Simulation summary

Formula, Symmetry, Case, Theory, Electronic DOS in a window of about ±0.4 eV centered on the Fermi energy [states/eV per atom]
palladium silver telluride (Pd5Ag2Te), "I4mm, tetragonal", "neutral antisite Ag on the Pd sublattice (Ag(Pd)) (12-fold site), supercell of 32 atoms", DFT (PBEsol), 0.472